Calculated properties

With transition-state theory on rev-vdW-DF2//r2SCAN+rVV10, we obtain for the reaction O-H* + Mo(cht)(CO)3 → O-Mo(CO)3(cht·H)* (Mo(cht)(CO)3 = tricarbonyl(cycloheptatriene)molybdenum) on amorphous SiO2 with 4.1 OH per nm² (1.45 nm² cell, gas at 10 Pa) (remark: this method missed its lab check on sticking probabilities; a lower path may exist; one patch of a glass that a learned potential made; the slab has a lower form) an Arrhenius activation energy for reaction from the adsorbed state (250 °C) of 0.97 eV, a log10 of the forward rate constant from the adsorbed state (s⁻¹) at 250 °C of 4.5, a log10 of the reverse rate constant in s⁻¹ at 250 °C of 3.8 and a log10 of forward reaction events per site per second at 250 °C, disregarding the reverse reaction of -1.6. Calculations on the reaction OH* + EtOH → OEt* + H2O (EtOH = ethanol) on β-Si3N4(0001) with 6.0 OH and 6.0 NH per nm² (1.50 nm² cell, gas at 10 Pa) with transition-state theory on r2SCAN+rVV10 (remark: this method missed its lab check on sticking probabilities; the slab has a lower form) yield an Arrhenius activation energy for reaction from the adsorbed state (250 °C) of 2.10 eV, a log10 of the pre-exponential factor for the reaction from the adsorbed state in s⁻¹ at 250 °C of 12.0, a log10 of the forward rate constant from the adsorbed state (s⁻¹) at 250 °C of -8.2, a log10 of the reverse rate constant in s⁻¹ at 250 °C of -6.0 and a log10 of the reactive sticking probability at 250 °C of -18.4. With transition-state theory on HSE06-D3(BJ)//r2SCAN+rVV10, we obtain for the reaction OH* + benzotriazole → C6H4N3* + H2O on a-Al2O3 (7.2 OH/nm²) (supercell area 1.11 nm², p_gas = 10 Pa) (remark: r2SCAN+rVV10 missed its lab check on sticking probabilities; a higher saddle may lie on the way; includes a surface proton's move; one patch of a glass that a learned potential made; other bonds change too; the slab has a lower form) an Arrhenius activation energy for reaction from the adsorbed state (250 °C) of 0.47 eV and a log10 of the forward rate constant from the adsorbed state (s⁻¹) at 250 °C of 7.8. With transition-state theory on rev-vdW-DF2//r2SCAN+rVV10, we obtain for the reaction SiMe3(NHSiMe3) → C6H18NSi2* + H* (by C-H scission; SiMe3(NHSiMe3) = hexamethyldisilazane) on bare (110) face of tungsten (supercell area 1.13 nm², p_gas = 10 Pa) (remark: this method missed its lab check on sticking probabilities) an Arrhenius activation energy for reaction from the adsorbed state (250 °C) of 0.18 eV, a log10 of the forward rate constant from the adsorbed state (s⁻¹) at 250 °C of 10.7, a log10 of the reverse rate constant in s⁻¹ at 250 °C of -2.6 and a log10 of the reactive sticking probability at 250 °C of -1.9. Calculations on the reaction AcOH → OAc* + H* (by O-H scission; AcOH = acetic acid) on bare Ru(0001) (1.01 nm² cell, gas at 10 Pa) with transition-state theory on rev-vdW-DF2//r2SCAN+rVV10 (remark: this method missed its lab check on sticking probabilities; with estimated vibrations) yield an Arrhenius activation energy for reaction from the adsorbed state (250 °C) of 0.26 eV, a log10 of the forward rate constant from the adsorbed state (s⁻¹) at 250 °C of 10.4, a log10 of the reverse rate constant in s⁻¹ at 250 °C of 1.5 and a log10 of the reactive sticking probability at 250 °C of 0.0. With transition-state theory on optB88-vdW//r2SCAN+rVV10, we obtain for the reaction Ru(EtCp)(dmpd) → Ru(dmpd)* + EtCp* (Ru(EtCp)(dmpd) = (2,4-dimethylpentadienyl)(ethylcyclopentadienyl)ruthenium) at a full inhibitor layer of trimethoxy(propyl)silane (bound by Si(nPr)(OMe)3 → SiC5H13O2* + CH3O*; 1.7 per nm²) on bare TiN(100) (1.78 nm² cell, gas at 10 Pa) (remark: not checked against measurements; from a constrained structure, not a true saddle; its electronic state is in doubt; with estimated vibrations) an Arrhenius activation energy for reaction from the adsorbed state (250 °C) of 3.17 eV, a log10 of the forward rate constant from the adsorbed state (s⁻¹) at 250 °C of -16.6 and a log10 of forward reaction events per site per second at 250 °C, disregarding the reverse reaction of -24.7. With transition-state theory on HSE06-D3(BJ)//r2SCAN+rVV10, we obtain for the reaction O-H* + Hf(NMe2)4 → O-Hf(NMe2)3* + HNMe2 (Hf(NMe2)4 = tetrakis(dimethylamido)hafnium) at a full inhibitor layer of trichloro(propyl)silane (bound by Si(nPr)Cl3 + H* → SiC3H7Cl2* + HCl; 2.5 per nm²) on a-HfO2 (6.7 OH/nm²) (supercell area 1.19 nm², p_gas = 10 Pa) (remark: not checked against measurements; a higher saddle may lie on the way; a surface atom is drawn up, over an unknown barrier; an unconfirmed saddle; one patch of a glass that a learned potential made; with estimated vibrations) an Arrhenius activation energy for reaction from the adsorbed state (250 °C) of 1.91 eV, a log10 of the forward rate constant from the adsorbed state (s⁻¹) at 250 °C of -9.8 and a log10 of the reactive sticking probability at 250 °C of -20.9.